Simulation summary

| Crystal | Symmetry | Case | Method | Remark | Result |
|---|---|---|---|---|---|
| Cu3Sn2Bi | P63/mmc | - | HSE06 hybrid DFT | - | electronic density of states near the Fermi level (within about 0.4 eV) 0.350 states/eV per atom |
| Nb3Mn8Ir | P3m1, No. 156 | neutral Mn monovacancy (V_{Mn}) (site 2 of 4), 36-atom simulation cell | r2SCAN+rVV10 | doubtful | electronic density of states near the Fermi level (within about 0.4 eV) 0.931 states/eV per atom; spin polarisation in the vicinity of the Fermi level 13.87 %; net spin magnetisation per cell 27.36 μB; maximum spin magnetic moment on a single atom 2.795 μB |
| Hg3S2Se | Cmc2_1, No. 36 | (010)-oriented surface, 7.3 Å slab | DFT (PBEsol) | - | computed lowest direct band-gap energy E_dir 0.667 eV |
| CaCuAl | I4/mmm, No. 139 | - | r2SCAN+rVV10 | - | electronic density of states near the Fermi level (within about 0.4 eV) 0.344 states/eV per atom |
| HfCoAl2 | P4/mmm, No. 123 | neutral Co interstitial (Co_{i}), 32-atom simulation cell | DFT (PBEsol) | doubtful | net spin magnetisation per cell 2.947 μB |
| Hf2ZrNbS8 | Pm, No. 6 | ultrathin sheet, 1-layer | r2SCAN+D3(BJ) | - | work function Φ 5.50 eV |
| SrAu2AgZn2 | P-3m1, No. 164 | (11-20)-oriented surface, 8.9 Å slab | HSE06 hybrid DFT | doubtful | electronic density of states near the Fermi level (within about 0.2 eV) 0.381 states/eV per atom |
| CrMnSb2O8 | Cmmm, No. 65 | - | DFT (PBEsol) | not the ground state | polycrystalline P-wave velocity 7.140 km/s; transverse sound velocity vt of the polycrystalline aggregate 3.844 km/s; Debye characteristic temperature from elastic data 576.6 K |
| Ta2PdS6 | C2/m, No. 12 | Ta-site Zr (Zr_{Ta}), substituted fraction x = 1/6 | r2SCAN+D3(BJ) | - | substitution energy E_sub -0.90 eV |
| ZrNi2Si | P6_3/mmc, No. 194 | (10-10)-oriented surface, 6.8 Å slab | r2SCAN+rVV10 | - | γ_surf 3.00 J/m² |
| Fr4HfTe4 | I-42m, No. 121 | (110)-oriented surface, 5.5 Å slab | DFT (PBEsol) | - | γ_surf 0.18 J/m² |
| LuPb2 | I4/mmm, No. 139 | - | DFT-LDA | - | electronic density of states near the Fermi level (within about 0.2 eV) 0.927 states/eV per atom; Fermi velocity averaged over the Fermi surface 5.999 10⁵ m/s |
| Ga4Al2PAs5 | P1, No. 1 | neutral P interstitial (P_{i}), 24-atom supercell, referenced to the pure elements | HSE06 hybrid DFT | doubtful: it includes the strain energy of another functional's geometry | formation energy E_f 3.45 eV |
| MgIrRhAl | F-43m | neutral Mg vacancy, 32-atom cell | DFT (PBEsol) | - | electronic density of states near the Fermi level (within about 0.4 eV) 0.461 states/eV per atom |
| aluminium nitride | R3m, No. 160 | neutral N monovacancy (V_{N}) (site 1 of 5), N-rich environment, 70 atoms per supercell | HSE06 hybrid DFT | - | formation energy E_f 6.26 eV |
| Sc4SnS3 | Cmmm, No. 65 | - | DFT-LDA | - | electronic density of states near the Fermi level (within about 0.4 eV) 0.477 states/eV per atom |
| zinc telluride | P6_422, No. 181 | Zn-site W (W_{Zn}), substituted fraction x = 1/12 | PBEsol+SOC | doubtful: the moment doesn't fit the electron count, so bands are partly filled on this k-mesh | net spin magnetisation per cell 3.346 μB; maximum spin magnetic moment on a single atom 2.125 μB; max. abs. orbital moment on a single atom 0.170 μB |
| β-molybdenum diboride | R-3m, No. 166 | Mo-site Cd (Cd_{Mo}), substituted fraction x = 1/8 | HSE06 hybrid DFT | - | electronic density of states near the Fermi level (within about 0.4 eV) 0.186 states/eV per atom |
| Sc4PdNi3 | R-3m | - | r2SCAN+rVV10 | - | electronic density of states near the Fermi level (within about 0.2 eV) 0.658 states/eV per atom |
| B3Sb2As | P3m1, No. 156 | Sb-site C (C_{Sb}) (site 1 of 2), 12.5% C doping | MVS | - | computed max. energy gap near EF 0.567 eV; computed gap between the highest occupied and lowest unoccupied levels 0.000 eV |
| Ca2MgS3 | P-3m1, No. 164 | S-site Cl (Cl_{S}) (next to 6 Ca), substituted fraction x = 1/12 | HSE12s | doubtful | net spin magnetisation per cell 0.500 μB; maximum spin magnetic moment on a single atom 0.021 μB |
| HfSb | P213 | - | DFT (PBEsol) | - | electronic density of states near the Fermi level (within about 0.4 eV) 0.400 states/eV per atom; G_Hill 65.07 GPa; polycrystalline Young's modulus (Hill) 165.6 GPa; elastic stiffness coefficient c11 240.7 GPa; elastic stiffness coefficient c12 61.65 GPa; elastic stiffness coefficient c44 52.44 GPa |
| Mn3Au4 | I4/mmm, No. 139 | (110)-oriented surface, 11.7 Å slab | r2SCAN meta-GGA | not the ground state | γ_surf 1.01 J/m² |
| ZrTi2Pd5 | Imm2, No. 44 | - | r2SCAN meta-GGA | - | mean atomic volume 16.1 Å³ per atom |